| Compound | Symmetry | Functional | Result |
|---|---|---|---|
| CsLaFeI7 | R3m | PBE | calculated band-gap energy 0.57 eV |
| CrRhPt2 | P4/mmm | PBE | maximum local moment m_max 2.48 μ_B; Js 0.43 T; magnitude of the spin polarisation P at the Fermi energy 44 %; energy change from FM to the most stable non-FM ordering 29 meV per magnetic atom |
| KMnSe2 | I-4m2 | PBE | maximum local moment m_max 3.63 μ_B; Js 0.43 T; magnitude of the spin polarisation P at the Fermi energy 100 %; energy change from FM to the most stable non-FM ordering 46 meV per magnetic atom |
| La2GeBr2 | R-3m | r²SCAN+D4 | crystal density 4.98 g cm⁻³; energy relative to competing phases -10 meV per atom |
| beta-Zn2V2O7 | C2/m | r²SCAN+rVV10 | crystal density 4.36 g cm⁻³; energy relative to competing phases 14 meV per atom; cohesive energy per atom 5.27 eV atom⁻¹ |
| La4N2S3 | C2/m, monoclinic | PBE | E_f -1.93 eV atom⁻¹ |
| K2CoPtF6 | P4/m | r²SCAN+U | E_f -2.23 eV atom⁻¹ |
| UCoIr5Zn | P4/mmm, tetragonal | PBE | E_f -0.26 eV atom⁻¹ |
| KHfIO6 | P4/nmm, tetragonal | r2SCAN | net magnetic moment μ 0.00 μ_B/atom |
| Mg6As2O11 | P-1, triclinic | PBE | modulus of elasticity in shear 61 GPa; elastic modulus 156 GPa |
| Ca3Mn2N2F4 | Immm, orthorhombic | r2SCAN | E_f -2.64 eV atom⁻¹ |
| DyPdPtIn | R-3m | PBE | volume per atom 19.7 A^3/atom |